First-principles data

Within PET-OMat-S (machine-learned potential), Ni4GeSi3 (Amm2) is found to have a shear modulus (VRH average) of 51.79 GPa, a VRH Young's modulus of 140.3 GPa and a νH of 0.354. Within MACE-MPA-0 (machine-learned potential), VTi2HfO8 (#6) is found to have a shear modulus (VRH average) of 23.09 GPa, a VRH Young's modulus of 64.48 GPa, a νH of 0.396, an aggregate compressional wave velocity VP of 6.219 km/s, a polycrystalline transverse sound velocity of 2.578 km/s and a θD from the mean sound velocity of 331.1 K. Within PET-OMat-S (machine-learned potential), In8CuCoPd2 (#89) is found to have a shear modulus (VRH average) of 17.15 GPa, a VRH Young's modulus of 47.48 GPa, an ω_max(Γ) of the simulation cell of 193.3 cm^-1, a νH of 0.384, an aggregate compressional wave velocity VP of 3.275 km/s and a polycrystalline transverse sound velocity of 1.420 km/s. Al4CuRh (#97) was studied in PET-OMAD-S (machine-learned potential), where its shear modulus (VRH average) equals 17.28 GPa, its VRH Young's modulus equals 49.37 GPa, its elastic modulus C11 equals 136.8 GPa, its elastic modulus C12 equals 134.0 GPa, its elastic modulus C13 equals 77.77 GPa and its elastic modulus C33 equals 179.0 GPa. Within PET-OMat-S+D3(BJ) (machine-learned potential), BiMnSbTe4 (#160) is found to have a shear modulus (VRH average) of 18.95 GPa, a VRH Young's modulus of 48.75 GPa, an elastic modulus C11 of 66.06 GPa, an elastic modulus C12 of 24.39 GPa, an elastic modulus C13 of 27.78 GPa and an elastic modulus C33 of 51.93 GPa. Within SevenNet-0 (machine-learned potential), CrTaN2 (#174) is found to have a shear modulus (VRH average) of 38.98 GPa, a VRH Young's modulus of 109.2 GPa, an elastic modulus C11 of 250.8 GPa, an elastic modulus C12 of 193.5 GPa, an elastic modulus C13 of 95.42 GPa and an elastic modulus C33 of 387.6 GPa. Within DFT (PBEsol), MgGeO3 (#12) is found to have a shear modulus (VRH average) of 39.79 GPa and a VRH Young's modulus of 109.4 GPa. Within Stillinger-Weber (force field), ordered Hg0.25Zn0.75Te0.25Se0.75 (#8) is found to have a shear modulus (VRH average) of 27.44 GPa, a VRH Young's modulus of 72.33 GPa, an ω_max(Γ) of the simulation cell of 315.1 cm^-1, a formation energy referenced to the Cm phases of HgZn3Se4 and HgZn3Te4 of 17.58 meV/atom, a νH of 0.318 and an aggregate compressional wave velocity VP of 4.067 km/s. Cd2SiGeAs4 (I-4) was studied in SevenNet-0 (machine-learned potential), where its shear modulus (VRH average) equals 14.96 GPa, its VRH Young's modulus equals 41.04 GPa, its ω_max(Γ) of the simulation cell equals 320.6 cm^-1, its formation energy referenced to the I-42d phases of CdSiAs2 and CdGeAs2 equals 0.394 meV/atom, its νH equals 0.371 and its aggregate compressional wave velocity VP equals 3.805 km/s. Within Stillinger-Weber (force field), ordered ZnTe0.75Se0.25 (#215) is found to have a shear modulus (VRH average) of 25.76 GPa, a VRH Young's modulus of 68.17 GPa, an ω_max(Γ) of the simulation cell of 301.7 cm^-1, a formation energy referenced to the F-43m phases of ZnTe and ZnSe of 10.24 meV/atom, a νH of 0.323 and an aggregate compressional wave velocity VP of 4.204 km/s. NiCrTe2 (#44) was studied in SevenNet-l3i5 (machine-learned potential), where its shear modulus (VRH average) equals 25.84 GPa and its VRH Young's modulus equals 69.46 GPa. CuAu-ordered Ga2AsP (P-4m2) was studied in DFT (PBEsol), where its shear modulus (VRH average) equals 48.09 GPa, its VRH Young's modulus equals 119.5 GPa, its formation energy referenced to the F-43m phases of GaP and GaAs equals 8.329 meV/atom, its νH equals 0.242, its aggregate compressional wave velocity VP equals 5.439 km/s and its polycrystalline transverse sound velocity equals 3.174 km/s. L12 AuAg3 was studied in MACE-MPA-0 (machine-learned potential), where its shear modulus (VRH average) equals 27.19 GPa, its VRH Young's modulus equals 74.22 GPa and its ΔE_mix vs. Fm-3m Ag and Fm-3m Au equals -42.72 meV/atom. Within GFN1-xTB (tight binding), zinc-blende Si0.5Ge0.5 (#216) is found to have a shear modulus (VRH average) of 38.97 GPa, a VRH Young's modulus of 99.91 GPa, an elastic modulus C11 of 114.2 GPa, an elastic modulus C12 of 57.41 GPa, an elastic modulus C44 of 48.16 GPa and a νH of 0.282. Within PET-OMat-S (machine-learned potential), In5P2As3 (Imm2) is found to have a shear modulus (VRH average) of 28.33 GPa, a VRH Young's modulus of 71.88 GPa, an ω_max(Γ) of the simulation cell of 303.1 cm^-1, a νH of 0.269, a calculated Vickers hardness (empirical relation) of 4.277 GPa and an aggregate compressional wave velocity VP of 4.214 km/s. Within DFT (PBEsol), ordered GaP0.5Sb0.5 (#122) is found to have a shear modulus (VRH average) of 40.79 GPa, a VRH Young's modulus of 101.5 GPa, an elastic modulus C11 of 105.1 GPa, an elastic modulus C12 of 46.13 GPa, an elastic modulus C13 of 47.46 GPa and an elastic modulus C33 of 102.6 GPa. Mg2Si (#225) was studied in WC, where its shear modulus (VRH average) equals 48.49 GPa, its VRH Young's modulus equals 114.1 GPa, its elastic modulus C11 equals 125.5 GPa, its elastic modulus C12 equals 25.60 GPa, its elastic modulus C44 equals 47.55 GPa and its νH equals 0.177. In experiments on it, the shear modulus is 47.6 GPa (Voigt average from measured stiffnesses), the Young's modulus is 120 GPa (antifluorite), the C11 is 121 GPa (single crystal, 298 K, adiabatic), the C12 is 22 GPa (single crystal, 298 K, adiabatic), the C44 is 46.4 GPa and the Poisson's ratio is 0.18. VHf3O8 (#8) was studied in SevenNet-0 (machine-learned potential), where its shear modulus (VRH average) equals 44.70 GPa, its VRH Young's modulus equals 121.8 GPa, its ω_max(Γ) of the simulation cell equals 804.9 cm^-1, its νH equals 0.363, its aggregate compressional wave velocity VP equals 5.446 km/s and its polycrystalline transverse sound velocity equals 2.527 km/s. Si3Ge2Sn (#156) was studied in PET-OMat-S (machine-learned potential), where its shear modulus (VRH average) equals 42.82 GPa, its VRH Young's modulus equals 104.7 GPa, its elastic modulus C11 equals 123.7 GPa, its elastic modulus C12 equals 33.05 GPa, its elastic modulus C13 equals 28.93 GPa and its elastic modulus C33 equals 136.4 GPa. ScYF6 (#225) was studied in DFT (PBEsol), where its shear modulus (VRH average) equals 35.36 GPa, its VRH Young's modulus equals 93.40 GPa, its ω_max(Γ) of the simulation cell equals 615.2 cm^-1, its formation energy referenced to the Pm-3m phases of ScF3 and YF3 equals -2.524 meV/atom and its νH equals 0.321. Within MACE-MPA-0 (machine-learned potential), ordered GaP0.4As0.6 (#44) is found to have a shear modulus (VRH average) of 40.64 GPa, a VRH Young's modulus of 103.2 GPa, a νH of 0.269, a calculated Vickers hardness (empirical relation) of 6.137 GPa, an aggregate compressional wave velocity VP of 5.236 km/s and a polycrystalline transverse sound velocity of 2.941 km/s. Within DFT (PBEsol), SnZn3Te4 (#221) is found to have a shear modulus (VRH average) of 29.61 GPa, a VRH Young's modulus of 76.12 GPa, a νH of 0.285, an aggregate compressional wave velocity VP of 3.778 km/s, a polycrystalline transverse sound velocity of 2.071 km/s and a θD from the mean sound velocity of 235.7 K. Tl2Y6SiC (#225) was studied in PET-MAD-S 1.6 (machine-learned potential), where its shear modulus (VRH average) equals 43.48 GPa, its VRH Young's modulus equals 107.9 GPa, its ω_max(Γ) of the simulation cell equals 472.9 cm^-1, its νH equals 0.240, its aggregate compressional wave velocity VP equals 4.575 km/s and its polycrystalline transverse sound velocity equals 2.675 km/s. Within PET-OMAD-S (machine-learned potential), ordered Mg0.4Cd0.4Hg0.2S0.2Se0.8 (#6) is found to have a shear modulus (VRH average) of 13.79 GPa, a VRH Young's modulus of 37.90 GPa, an ω_max(Γ) of the simulation cell of 337.9 cm^-1, a formation energy referenced to the R3m phases of Cd4HgSSe4 and Mg4HgSSe4 of 0.967 meV/atom, a νH of 0.374 and an aggregate compressional wave velocity VP of 3.666 km/s. InGaSb2 (P3m1) was studied in DFT (PBEsol) (remark: doubtful), where its shear modulus (VRH average) equals 22.79 GPa, its VRH Young's modulus equals 58.89 GPa, its elastic modulus C11 equals 77.48 GPa, its elastic modulus C12 equals 35.75 GPa, its elastic modulus C13 equals 25.07 GPa and its elastic modulus C33 equals 98.63 GPa. Within SevenNet-l3i5 (machine-learned potential), BiPtSb (#146) is found to have a shear modulus (VRH average) of 16.85 GPa, a VRH Young's modulus of 47.57 GPa, an elastic modulus C11 of 111.5 GPa, an elastic modulus C12 of 78.42 GPa, an elastic modulus C13 of 78.74 GPa and an elastic modulus C33 of 113.1 GPa. Within DFT (PBE), ordered Sn0.5Si0.5O2 (#5) is found to have a shear modulus (VRH average) of 14.03 GPa, a VRH Young's modulus of 33.37 GPa, a νH of 0.190, an aggregate compressional wave velocity VP of 3.495 km/s and a polycrystalline transverse sound velocity of 2.163 km/s. Within MACE-MPA-0 (machine-learned potential), Sn2SiGe3 (#156) is found to have a shear modulus (VRH average) of 22.78 GPa, a VRH Young's modulus of 60.43 GPa, an elastic modulus C11 of 91.97 GPa, an elastic modulus C12 of 44.42 GPa, an elastic modulus C13 of 38.07 GPa and an elastic modulus C33 of 96.62 GPa. Within PET-OMAD-S (machine-learned potential), InSb2Ga6Al3P12 (C2) is found to have a shear modulus (VRH average) of 27.48 GPa, a VRH Young's modulus of 72.04 GPa, an ω_max(Γ) of the simulation cell of 469.4 cm^-1, a νH of 0.311, an aggregate compressional wave velocity VP of 5.032 km/s and a polycrystalline transverse sound velocity of 2.636 km/s. WVN2 (#187) was studied in MACE-MPA-0 (machine-learned potential), where its shear modulus (VRH average) equals 152.2 GPa, its VRH Young's modulus equals 399.8 GPa, its elastic modulus C11 equals 644.6 GPa, its elastic modulus C12 equals 302.2 GPa, its elastic modulus C13 equals 190.7 GPa and its elastic modulus C33 equals 578.5 GPa. Within DFT-LDA, AlAgRbKF6 (#216) is found to have a shear modulus (VRH average) of 17.66 GPa, a VRH Young's modulus of 48.83 GPa, a νH of 0.382, an aggregate compressional wave velocity VP of 4.593 km/s, a polycrystalline transverse sound velocity of 2.005 km/s and a θD from the mean sound velocity of 278.9 K. luzonite-type In0.25Ga0.75N was studied in DFT (PBE), where its shear modulus (VRH average) equals 85.05 GPa, its VRH Young's modulus equals 215.7 GPa, its formation energy referenced to the F-43m phases of InN and GaN equals 42.32 meV/atom, its νH equals 0.268, its calculated Vickers hardness (empirical relation) equals 12.84 GPa and its aggregate compressional wave velocity VP equals 6.593 km/s.